DFT results

InGa2AlS6 (space group R3) | WC (remark: doubtful: it includes the strain energy of another functional's geometry) | formation enthalpy: -0.7 eV/atom
K2BaSnO4 (space group C2/m), ε_biax = +3.6% in the (100) plane | HSE06@PBE | theoretical direct band gap: 3.161 eV